When Ir2NiS4 (Fd-3m, No. 227) is calculated with r²SCAN, the mean Bader charge (Ni) is 0.60 e, the mean Bader charge (Ir) is 0.62 e and the mean Bader charge (S) is -0.46 e.
We ran r²SCAN on Bi4SrSi3O13 (P63, No. 173) and found that its bulk over shear modulus is 1.60, its longitudinal sound speed is 4.53 km/s, its transverse sound speed is 2.65 km/s, its mean sound speed is 2.94 km/s, its Debye temperature is 363 K and its minimum lattice thermal conductivity is 0.94 W/(m K).
When NbTi3B4 (Amm2, No. 38) is calculated with r²SCAN, the mean interband ε2 from 800 to 2500 nm is 16.
When Cs8As2Se (Immm, No. 71) is calculated with r²SCAN+rVV10, the electron effective mass is 0.36 m_e.